Simulation summary

At the DFT (r2SCAN) level, Ca4MgCo3S8 (Fmm2) shows a volume of 19.9 Å³/atom.
According to DFT (r2SCAN), Cs2Ag2CrTe4 (C2/m) has a volume of 32.9 Å³/atom.
According to DFT (r2SCAN), BaSrAu2AsP (C2221) has a volume of 25.5 Å³/atom.
According to MACE-MPA-0 (machine-learned potential), Al9Ni4Pt2 (R3) has a volume of 14.7 Å³/atom.
According to hybrid DFT (HSE06), double half-Heusler Ti2Ni2InSb has a volume of 17.0 Å³/atom.
According to PET-OMAD-S (machine-learned potential), Ta2N (P-31m) has a volume of 13.1 Å³/atom.
According to DFT (r2SCAN), MgRh2Bi4 (R-3m) has a volume of 24.4 Å³/atom.
According to Stillinger-Weber (force field), HgZn4S3Se2 (Imm2) has a volume of 22.1 Å³/atom.